Simulation summary

polar orthorhombic (Pca21) HfO2 with N on 3.12% of the anion sites and compensating vacancies on 1.56% of the O sites, (001) film at +2% biaxial strain, Hf32O61N2 cell, single domain, axis 1 the long one and 3 along the polarization as counted from fluorite by r²SCAN+rVV10 (remark: not checked against measurements) => second-order elastic constant C11 298 GPa, second-order elastic constant C22 385 GPa, second-order elastic constant C33 381 GPa, second-order elastic constant C23 117 GPa, second-order elastic constant C13 84 GPa, second-order elastic constant C12 94 GPa
amorphous InGaZnO4 with a low mass density of 4.75 g cm⁻³, In atom (bonded to 6 O; to 5 O without the defect; 2.83 Å from the defect) at interstitial H (charge -1; as a hydroxyl; nearest metals In at 2.7 Å, In at 2.8 Å, In at 2.8 Å, Ga at 2.8 Å and Ga at 2.9 Å) by HSE06 on r²SCAN geometries (remark: such values missed their lab check, which had only other elements; a learned potential made the glass; it may ionize in a larger cell; metals trap two of the electrons, and in HSE06 such forms are almost never as stable as charge +1; includes a lasting rearrangement of the glass) => ¹¹⁵In C_Q 286 MHz
methylated silica glass (SiCOH) with three Si atoms for every two methyl groups (simulation cell Si27C18O45H54), reaction Si-O + H2O → Si-OH + H-O of one molecule with one Si-O bond, 3 typical bonds, averaged by PBE0-D3(BJ) on r²SCAN+rVV10 geometries (remark: barely checked against measurements; the glass is a bond-switching model; probably about 0.2 eV too low, to judge by coupled cluster on molecules) => reaction barrier measured from the free molecule and the empty glass 1.49 eV, barrier to reaction from the molecule's energetically most favourable state beside the bond 1.84 eV
the aqueous cleavage of the Ga-As bond of Ga(OH)2(H2O)-AsH2 (a cluster model of GaAs) by H2SO4, 3 further explicit waters, etchant at 1 mol/L, its parts already together, a path on which the metal first binds the new group by LC-ωPBE-D3(BJ)/SMD//B3LYP-D4 (remark: this method missed its lab check; the metal has fewer neighbors than in many solids, so may react far more easily than its film; the metal may hold too few waters; ωB97M-V's barriers on metals are below measured ones) => ΔG‡(25 °C, largest rise from reactants or any earlier minimum, incl. off-path) 55.4 kJ/mol, log₁₀(k_TST/s⁻¹) per bond (25 °C, [preassociated etchant] = 1 M) 3.1
I atom transfer from adsorbed SiClI to the Si-terminated C54-TiSi2(111) surface, leaving SiCl* by r²SCAN+rVV10//rev-vdW-DF2 (remark: the same calculation in rev-vdW-DF2 missed its lab check) => activation energy from the adsorbed reactant 0.56 eV
gaseous SiEt(OMe)2, name: ethyldimethoxosilicon by binary-encounter-Bethe (BEB) theory on Hartree-Fock orbitals with an ωB97M-V threshold (remark: not checked against measurements) => σ_max (total electron-impact ionization) 16.8 Å², electron kinetic energy at the ionisation cross-section peak (E_peak) 78 eV
gas-phase dissociative electron attachment e⁻ + HfCl3(acac) → HfCl2(acac) + Cl⁻, acac: acetylacetonato by B2GP-PLYP-D3(BJ)//ωB97X-D3(BJ) (remark: not checked against measurements) => thermodynamic energy threshold E_thr at 0 K 0.90 eV
NiAl (CsCl prototype), Σ5 (310)[001] symmetric tilt GB, Co on Al site, solute concentration at the boundary of 1 atom/0.78 nm² by DFT (PBEsol) (remark: not checked against measurements) => solute-induced change in the work of separation per solute atom in the Rice-Wang model, solute staying where cleavage leaves it (negative = embrittling) 0.64 eV
interstitial O atom beneath the Pd(111) surface, 1.7 O/nm², most stable site at a depth of 2.15–4.3 Å by rev-vdW-DF2 => frequency ν of the softest of the three localized O modes with the host held fixed 503 cm⁻¹, intermediate frequency among the three frozen-host vibrational modes of the oxygen atom 504 cm⁻¹, highest of three vibrational eigenfrequencies with only the O atom free to move 516 cm⁻¹
cadmoselite (cadmium selenide), interstitial nickel atom (Ni_i) by DD-RSH-CAM (remark: a lower state may be missing; spin-orbit coupling matters here, and is left out; less sure for a partly filled d or f shell; this method missed its lab check) => (+2/+1) defect level above the top of the valence band 1.59 eV, (+2/+1) defect level below the bottom of the conduction band 0.51 eV
tantalum mononitride (P-6m2), randomly distributed substitutional Al on Ta sites, 2.9 defects per 100 lattice sites, i.e. 6% of the Ta sublattice by LDA on PBEsol geometries => density of states at the Fermi level 0.25 states/(eV atom)
perovskite SrTiO3, (001) film at +3% biaxial strain, space group Ima2, pseudocubic axes a ≤ b by DFT (LDA) (remark: the same calculation in r2SCAN+rVV10 missed its lab check; the cell is polar, so this may be a frozen ferroelectric's response; r2SCAN+rVV10 missed a lab check of how strain shifts anatase's soft mode; omits the quantum motion that keeps real SrTiO3 non-polar) => frequency of the soft mode polarized along a 65 cm⁻¹, frequency of the soft mode polarized along b 65 cm⁻¹, c-axis soft-mode frequency 78 cm⁻¹, soft-mode fraction of the ionic dielectric constant along a 0.25, b-axis soft-mode contribution normalized to the b-axis ionic dielectric constant 0.25, fractional soft-mode contribution to ε_ion along c 0.13
amorphous In-Ga-Zn oxide (In:Ga:Zn = 1:1:2), O atom (bonded to 1 In, 2 Ga and 1 Zn; 3.14 Å from the defect) at an O vacancy holding one H (charge -1; as H on metal; the missing O was bonded to 1 In and 2 Zn; nearest metals Zn at 1.6 Å, Zn at 1.9 Å, In at 2.0 Å, Zn at 3.0 Å and Zn at 3.1 Å) by HSE06 on r²SCAN geometries (remark: such values missed their lab check; a learned potential made the glass; it may ionize in a larger cell; metals trap two of the electrons, and in HSE06 such forms are almost never as stable as charge +1) => ¹⁷O quadrupolar coupling constant C_Q 3.37 MHz
Ir (Fm-3m), Cd on Ir's site at the coherent twin boundary on (111) by RPBE on r²SCAN geometries (remark: not checked against measurements) => E_seg at the site nearest the fault plane, negative for binding -0.154 eV
NiSbS (P213), r2SCAN structure by r²SCAN + spin-orbit coupling => areal ballistic conductance for transport normal to the (001) plane 0.268 ×10¹⁵ S/m², areal ballistic conductance for transport normal to the (110) plane 0.257 ×10¹⁵ S/m², areal ballistic conductance for transport normal to the (111) plane 0.256 ×10¹⁵ S/m²
tetragonal (P42/nmc) Hf0.5Zr0.5O2 with Al on 6.25% of the cation sites and W on 3.12% of the cation sites, stress-free, one quasi-random Zr15Hf14Al2WO64 cell by r²SCAN+rVV10 (remark: the tetragonal cell is distorted, and is tetragonal only on average) => density (ρ) 7.975 g/cc
amorphous InGaZnO_x (In/Ga/Zn molar ratio 1/3/6), O atom (neighbours Ga at 1.86 Å (which has 4 O), Zn at 1.95 Å (4 O), In at 2.15 Å (5 O)), non-defective cell, melt-quench realization 1, spectrum broadened by 1 eV, photon energies calibrated using the experimental ZnO peak by r²SCAN with half a core hole (remark: not checked against measurements; a learned potential made the glass) => maximum cross-section σ_max of the 1st of 4 O K-edge absorption peaks 0.81 Mb, σ_abs at O K-edge peak 2 of 4 0.81 Mb, oxygen K-edge X-ray absorption cross section at peak 3 of 4 1.02 Mb, maximum cross-section of the 4th of 4 peaks in the O K-edge absorption spectrum 0.58 Mb
rutile stannic oxide (P42/mnm), interstitial silver atom (Ag_i) by DD-RSH-CAM + a hydrogenic model with r²SCAN's band mass (remark: a lower state may be missing; less sure for a partly filled d or f shell; the host's gap may be too wide; this method missed its lab check) => (+1/0) defect level above the top of the valence band 4.12 eV, (+1/0) defect level below the bottom of the conduction band 0.03 eV
amorphous indium-gallium oxide (3:1 In:Ga), O atom (neighbours In at 2.08 Å (which has 4 O), In at 2.09 Å (5 O), In at 2.63 Å (6 O); 3.28 Å from the defect) at an O vacancy (charge 0; the missing O was bonded to 3 In and 1 Ga; nearest metals In at 1.9 Å, In at 2.2 Å, In at 2.5 Å, Ga at 3.1 Å and Ga at 3.5 Å) by HSE06 on r²SCAN geometries (remark: such values missed their lab check; a learned potential made the glass; it may ionize in a larger cell; includes a lasting rearrangement of the glass) => ¹⁷O quadrupolar coupling constant C_Q 4.59 MHz, asymmetry ηQ of the quadrupole coupling tensor 0.46
gas-phase reaction TiCp(OMe)3 + H2 → TiCpH(OMe)2 + MeOH by PBE0-D3(BJ) => size of the imaginary frequency along the reaction coordinate at the transition state 1052 cm⁻¹, rTS(H-H, breaking) 1.047 Å, Ti···O separation in the TS structure for the bond undergoing scission 2.075 Å, TS O-H bond distance (bond being made) 1.174 Å, TS Ti-H bond distance (bond being made) 1.934 Å
gas-phase dissociative ionization e⁻ + hmds → (CH3)2SiNSi(CH3)3⁺ + CH3 + 2 e⁻, parent molecule: bis(trimethylsilyl)aminyl radical by CCSD(T)//ωB97X-D3(BJ) (remark: not checked against measurements) => thermodynamic energy threshold E_thr at 0 K 9.44 eV
thermal atomic layer deposition of molybdenum on the Mo(110) surface using CpMo(CO)2(η³-C3H5) followed by CH3CH2I and then H2, doses: 10 Pa for 2 s then 100 Pa for 10 s then 100 Pa for 10 s, with 5 s purges by a mean-field microkinetic model on RPBE//rev-vdW-DF2 (worse than guessing on published processes) (remark: this model missed its lab check; the precursor already loosens a ligand as it lands; the model has no sink for the precursor's carbon, so any that stays limits growth; no growth of Mo, with solid C favoured; that may be false, as this functional puts deposition too far uphill; not yet steady) => net GPC (Mo, 300 °C) 0.00 atoms/nm², net GPC (Mo, 400 °C) 0.058 atoms/nm²
Ti-doped monoclinic ZrO2 (P21/c) with 12.5% of cation sites substituted, epitaxial constraint: polar phase (001), biaxial strain -2%, orientation of lowest energy for this phase, 1 SQS, Zr28Ti4O64 by DFT (PBEsol) (remark: not checked against measurements) => smallest pseudocubic lattice constant 4.907 Å, intermediate pseudocubic lattice constant 5.136 Å, length of the longest pseudocubic cell edge 5.328 Å
gas-phase dissociative electron attachment e⁻ + GaMe(nBu) → Ga(nBu) + CH3⁻ by r²SCAN-D4//ωB97X-D3(BJ) (remark: not checked against measurements) => thermodynamic energy threshold E_thr at 0 K 1.63 eV
H3O⁺-assisted cleavage of the Mo–O bond by HF in water for the MoO2(OH)-OMoO2OH cluster model of MoO3, with 3 extra waters treated explicitly, 1 mol L⁻¹ preassembled etchant, metal first coordinates the incoming group by ωB97M-V/C-PCM//B3LYP-D4 (remark: this method missed its lab check; the change with temperature is unreliable; rough, as its top isn't a saddle; B3LYP-D4 and ωB97M-V disagree, so the saddle may be misplaced; the metal has fewer neighbors than in many solids, so may react far more easily than its film; the metal may hold too few waters; ωB97M-V's barriers on metals are below measured ones; forms with a further bridge, which can be much lower, were left out) => log₁₀(k_TST/s⁻¹) per bond (80 °C, [preassociated etchant] = 1 M) 2.7
ScRuSi (Pnma) by r²SCAN + spin-orbit coupling + Boltzmann transport (remark: the same calculation in r2SCAN missed its lab check; the mean free path is too short for Boltzmann transport to be reliable) => ρph along the a axis at 295 K 140 μΩ cm, electrical resistivity due to phonon scattering at 295 K, current along b 46.5 μΩ cm, electron-phonon resistivity at 295 K along [001] 74.3 μΩ cm, ρph,avg at 295 K (average over directions) 71.3 μΩ cm
SiO2 on Si(110), Si dangling bond (backed by three Si, a centre of the Pb family) near the interface, 0.8 Å into the Si from interface 2, total charge 0, reaction: Si• + H2 → Si-H + H by RPBE + transition-state theory with a kT/h prefactor (remark: one path at one site in one model; the released atom ends up bonded, not free; the same calculation in HSE06 missed its lab check) => log10 of the forward rate constant (s⁻¹) from the ZPE-corrected barrier at 125 °C 2.8, log10 of the forward rate constant (s⁻¹) from the ZPE-corrected barrier at 400 °C 7.2
amorphous InGaZnO_x (In/Ga/Zn molar ratio 2/2/1), O atom (bonded to 3 In at 2.06 to 2.11 Å), melt-quench model no. 7, without defects by DFT (r2SCAN) (remark: such values missed their lab check; a learned potential made the glass) => ¹⁷O quadrupolar coupling constant C_Q 4.28 MHz, asymmetry ηQ of the quadrupole coupling tensor 0.21
amorphous In-Ga-Zn oxide (In:Ga:Zn = 4:1:1), O atom (bonded to 4 In; 3.12 Å from the defect) at an O vacancy holding one H (charge -1; as H on metal; the missing O was bonded to 4 In; nearest metals Ga at 1.7 Å, In at 1.7 Å, In at 1.8 Å, In at 3.2 Å and Zn at 3.6 Å) by DFT (r2SCAN) (remark: not checked against measurements; a learned potential made the glass; it may ionize in a larger cell; metals trap two of the electrons, and in HSE06 such forms are almost never as stable as charge +1; without the cell's charged background, about 0.2 eV higher per unit of positive charge; with the core hole its sign may differ) => initial-state O 1s core-level binding energy shift relative to the O average in the defect-free film 0.15 eV, initial-state O 1s core-level binding energy shift relative to the same atom in the defect-free structure 0.28 eV
amorphous In-Ga-Zn oxide (In:Ga:Zn = 2:1:2), O atom (neighbours Ga at 1.86 Å (which has 5 O), Ga at 1.91 Å (5 O), In at 2.15 Å (5 O)), defect-free, quenched sample 1 by r²SCAN ΔSCF (remark: not checked against measurements; a learned potential made the glass) => ΔEB(O 1s) with respect to the pristine-film O average -0.32 eV
gaseous SnCl3(OMe), name: trichloro(methoxo)tin by ωB97M-V//ωB97X-D3(BJ) (remark: not checked against measurements) => ionization energy without geometry relaxation 10.85 eV, adiabatic ionization potential 9.94 eV, EA (vertical) 0.86 eV, electron affinity (adiabatic) 2.23 eV, E(neutral) − E(anion) at the anion's equilibrium geometry 3.46 eV
isolated slab with 6 metal-atom layers built from bulk ferroelectric Pca21 HfO2 in the (001) orientation, polar c axis, 1×2 cell, 2 OH⁻ on the P+ face and 2 H⁺ on the P− face, 2 Lu_Hf + 1 V_O per 52 Å² cell, Lu in the outermost cation layer of the P− face by r²SCAN on r²SCAN+rVV10 geometries (remark: not checked against measurements) => solution energy (taking up bixbyite Lu2O3 and giving off monoclinic HfO2) -0.220 eV per Lu